Computed values

According to HSE06 hybrid DFT, the (110) surface plane of Ni4Pd in I4/m, #87 (4.0 Å film) has an average DOS within approximately ±0.2 eV of the Fermi level of 0.272 states/eV per atom, a spin polarization near the Fermi level of -8.02 % and a maximum local spin moment of 1.024 μ_B.

According to DFT-LDA, the (100) surface plane of InAg2Sr2 in P4/mbm, #127 (8.1 Å film) (remark: doubtful) has an average DOS within approximately ±0.2 eV of the Fermi level of 0.596 states/eV per atom.

According to HSE06 hybrid DFT, the (101) surface plane of Cu3AgPd2 in P4/mmm, #123 (5.7 Å film) has an average DOS within approximately ±0.2 eV of the Fermi level of 0.203 states/eV per atom.

According to r2SCAN meta-GGA, Al2Ta2Hf in P4/mbm, #127 has an average DOS within approximately ±0.2 eV of the Fermi level of 0.488 states/eV per atom.

According to DFT (PBEsol), the (10-10) surface plane of Cu4Ca2SiGe in P-3m1, #164 (3.5 Å film) has an average DOS within approximately ±0.2 eV of the Fermi level of 0.470 states/eV per atom.

At the HSE06 hybrid DFT level, the (100) surface of Y3Ni2Si2 in Immm (4.0 Å film) shows an average DOS within approximately ±0.2 eV of the Fermi level of 0.766 states/eV per atom.

According to HSE12s, the (11-20) surface plane of PdNb3S6 in R-3, #148 (11.6 Å film) has an average DOS within approximately ±0.2 eV of the Fermi level of 0.251 states/eV per atom.

According to DFT-LDA, the (001) surface plane of Pd2Mg4Ca in P4_2/mnm, #136 (11.0 Å film) has an average DOS within approximately ±0.2 eV of the Fermi level of 0.502 states/eV per atom.

At the r2SCAN meta-GGA level, AlCrTi4N2 in P-6m2, #187 shows an average DOS within approximately ±0.2 eV of the Fermi level of 0.551 states/eV per atom, a spin polarization near the Fermi level of 14.70 % and a maximum local spin moment of 3.120 μ_B.

At the DFT (PBEsol) level, the (110) surface of NiBi2 in Pa-3 (9.2 Å film) shows an average DOS within approximately ±0.2 eV of the Fermi level of 0.535 states/eV per atom.

According to HSE06 hybrid DFT, the (010) surface plane of Ni2Pt in Cmcm, #63 (11.0 Å film) (remark: doubtful: the cells may be in different spin or electronic states, so their differences needn't come from the stated change) has an average DOS within approximately ±0.2 eV of the Fermi level of 0.219 states/eV per atom, a spin polarization near the Fermi level of -5.35 % and a maximum local spin moment of 1.252 μ_B.

At the r2SCAN meta-GGA level, the (11-20) surface plane of SnAuBa in P-6m2, #187 (7.3 Å film) shows an average DOS within approximately ±0.2 eV of the Fermi level of 0.756 states/eV per atom.